Simulation summary

We ran r²SCAN on Ga4NAs3 (Pmm2) (remark: doubtful: the result may have an error that comes from the set-up or the analysis) and found that its average Ga-site bond length (first coordination sphere) is 2.236 Å.